DFT results

Compound & Space group & Case & Functional & Result \\
\hline
AgScGe & P-6m2 & (11-20) facet, 10.8 Å film & DFT (PBEsol) & mean density of states in a window of roughly ±0.2 eV centred on EF 0.637 states/eV per atom \\
Zr2Pt9Sn & P4/mmm & - & GAM & mean density of states in a window of roughly ±0.4 eV centred on EF 0.279 states/eV per atom \\